Computed values

At the LAK level, an ultrathin sheet of Se8Sn3Zr (P-3m1) (layer number N = 1) shows a calculated minimum direct band gap of 0.839 eV. According to SevenNet-0 (machine-learned potential), the (010) surface of Ge2N2O (Cc) (8.1 Å film) has a specific surface energy of 1.33 J m⁻². At the PBEsol level, the (100) facet of Mg5O6Zn (C2/m) (t_film = 19.0 Å) shows a calculated bandgap energy of 3.17 eV. At the HSE06@PBE level, the (001) surface of rock-salt PbSe (Fm-3m) (18.3 Å film) shows an EA of 3.59 eV. Experimentally, PbSe (Fm-3m) has an electron affinity of 4.2 eV. At the r2SCAN+D4 level, S_i^× in SSe2TeZn4 (Pm) (32-atom supercell, referenced to the pure elements) (remark: doubtful: it includes the strain energy of another functional's geometry) shows an E_form of 1.42 eV. According to GFN1-xTB (tight binding), In3Ga3AlBN8 (Cm) has a cell volume per atom of 13.4 Å3/atom. According to rev-vdW-DF2, a sheet of Ge2SSe (Pmc21) (1 layer) has a cleavage energy Ecl of 0.50 J m⁻². According to r2SCAN, Li2TaNbO6 (R3) has an ε∞ (isotropic average) of 4.800, a mean long-wavelength refractive index of 2.191 and a refractive index difference ne − no of -0.019.